Calculated properties

formula, space group, case, functional, remark, result
Sn2Pt3S3Se7, "P3m1, no. 156", "neutral vacant selenium site (site 3 of 7), 45-atom host supercell, chemical potentials taken from the elemental phases", rVV10, -, formation enthalpy 0.95 eV
RuPt2NiAl4, "I4/mmm, no. 139", "neutral ruthenium-on-aluminum antisite, 32-atom host supercell, chemical potentials taken from the elemental phases", HSE06, doubtful: it includes the strain energy of another functional's geometry, formation enthalpy 2.33 eV
In2Ga5Sb7, "Cm, no. 8", "arsenic incorporated on the antimony sublattice (site 3 of 7), on 1 of 21 sublattice sites", PBEsol, -, theoretical ε(lowest unoccupied) − ε(highest occupied) 0.000 eV
NiV2S4, "C2/m, no. 12", "(001)-oriented surface, slab thickness = 10.4 Å", HSEsol, -, density of electronic states g(E) within roughly 0.2 eV on either side of the Fermi level 0.460 states/eV per atom
europium hafnate, "Fd-3m, no. 227", "fluorine incorporated on the oxygen sublattice (next to 4 Eu), on 1 of 28 sublattice sites", r2SCAN, -, density of electronic states g(E) within roughly 0.4 eV on either side of the Fermi level 0.257 states/eV per atom; DOS spin polarization near EF 99.99 %; net spin magnetic moment per cell 49 Bohr magnetons; largest local spin magnetic moment μ_spin 6.154 Bohr magnetons
NiBiAsO5, "P-1, no. 2", "cobalt incorporated on the nickel sublattice, on 1 of 4 sublattice sites", HSE06, -, lattice constant a 5.277 Å; b lattice parameter 6.762 Å; cell length c 6.876 Å; average of the 6 shortest interatomic distances from the doping site 2.116 Å; ΔV_atom/V_atom 0.587 %
Sc3GeTe2, "Fddd, no. 70", "(010)-oriented surface, slab thickness = 8.5 Å", r2SCAN+SOC, -, theoretical band gap 0.00 eV
CuIrS2, "P21/m, no. 11", "(010)-oriented surface, slab thickness = 12.5 Å", PBEsol, -, ionization potential 5.24 eV
Ba2CdP2, "Cmc21, no. 36", "(110)-oriented surface, slab thickness = 12.9 Å", r2SCAN, -, surface energy σ 0.80 J/m2
ZnHg2S3, "P1, no. 1", -, HSE06+D3(BJ), -, theoretical band gap 1.83 eV
CsScGeBr6, "P312, no. 149", "(11-20)-oriented surface, slab thickness = 3.5 Å", HSE06, -, ionization potential 6.95 eV
Mo2W2PdPt7, Pmm2, -, LDA, doubtful: it includes the strain energy of another functional's geometry, E_f -0.36 eV/atom
Ba5BiAs2, "I4/mcm, no. 140", -, vdW-DF-cx, -, density of electronic states g(E) within roughly 0.4 eV on either side of the Fermi level 0.462 states/eV per atom
Cs2TlAs, P21/m, "(010) surface, 7.5 Å film", HSE12s, -, ionization potential 2.58 eV
BaAu3Si, "R3m, no. 160", -, PET-OMAD-S (machine-learned potential), -, volume 22.6 Å³/atom
ZrRh5Al4, "P4/mmm, no. 123", "(101)-oriented surface, slab thickness = 8.7 Å", HISS, -, work function 3.57 eV
RbAg3Te2, "C2/m, no. 12", -, PBEsol, -, bulk modulus B0 13 GPa
Ti2TaWCo8Ni4, "Fmm2, no. 42", -, PBEsol, -, average nearest-neighbor distance around W (CN = 12) 2.511 Å
Sr2LaTaO6, P21/c, "Ca substituting for La, 1 in 4", PBEsol, -, net spin magnetic moment per cell 1 Bohr magnetons; largest local spin magnetic moment μ_spin 0.096 Bohr magnetons
Ti4Ir3, "P63/m, no. 176", "(0001)-oriented surface, slab thickness = 11.0 Å", r2SCAN, -, surface energy σ 2.35 J/m2
Zr3PdAu2Zn3, "P-62m, no. 189", "neutral interstitial hydrogen atom, supercell of 27 atoms", PBEsol, -, maximum displacement of a host atom from its unrelaxed position 0.205 Å
Na4Ag2SbBi, "Amm2, no. 38", -, PBEsol, -, Debye temperature derived from elastic moduli 191.6 K
W3VS6Se2, "Imm2, no. 44", "neutral selenium-on-tungsten antisite (next to 6 S), supercell of 24 atoms", r2SCAN+D3(BJ), -, "avg. 1NN radial relaxation around the defect (+ outward, − inward) 0.113 Å; maximum displacement of a host atom from its unrelaxed position 0.150 Å"
Sc8P3Te3S, "R-3m, no. 166", "neutral phosphorus self-interstitial, supercell of 30 atoms", PBEsol, -, density of electronic states g(E) within roughly 0.4 eV on either side of the Fermi level 0.464 states/eV per atom
Ta4V2C3, "P3m1, no. 156", "manganese incorporated on the tantalum sublattice (site 3 of 4), on 1 of 16 sublattice sites", r2SCAN+rVV10, doubtful: it includes the strain energy of another functional's geometry, energy of substitution 1.38 eV
RuRhPtAl3, "Amm2, no. 38", "(010)-oriented surface, slab thickness = 6.2 Å", mBEEF, -, density of electronic states g(E) within roughly 0.2 eV on either side of the Fermi level 0.447 states/eV per atom
CoPTe, "Pca21, no. 29", "(100)-oriented surface, slab thickness = 5.8 Å", r2SCAN, -, electron affinity 4.57 eV
AlB2-type TaB2, P6/mmm, "(10-11) surface, 16.6 Å film", r2SCAN, -, density of electronic states g(E) within roughly 0.2 eV on either side of the Fermi level 0.253 states/eV per atom
Ag2Al2STe3, "C2, no. 5", -, PET-OMAD-S (machine-learned potential), -, E_f -0.38 eV/atom
MoCoNi2Si5, Imm2, "(010) surface, 5.7 Å film", LDA, -, density of electronic states g(E) within roughly 0.2 eV on either side of the Fermi level 0.501 states/eV per atom
In3NAsSb, "Cm, no. 8", "(010)-oriented surface, slab thickness = 6.1 Å", LDA, -, ionization potential 4.97 eV
Zr5Ga3, -, "(101) surface slab, approximately 7 Å thick, with Al on the outermost Ga sites", r2SCAN, -, work function 3.75 eV